Simulation summary

DFT (PBEsol) run on Mg5ZnS2Te4 (space group No. 156) finished: mass density = 3.682 g/cm^3, mean NN distance = 2.577 angstrom, lattice parameter a = 4.310 angstrom, average of the 4 shortest interatomic distances from the Mg site = 2.673 angstrom
DFT-LDA run on Kr (space group No. 194), at 0.5 GPa finished: computed direct band gap = 6.893 eV [experiment: Kr (solid, Fm-3m) at ambient pressure: band gap 11.7 eV]
DFT (PBEsol) run on CaPb2Hf3O9 (space group Cmmm) finished: computed bandgap energy = 2.95 eV
r2SCAN meta-GGA run on AuAgCu2In2 (space group No. 156) finished: ΔHf = 0.01 eV/atom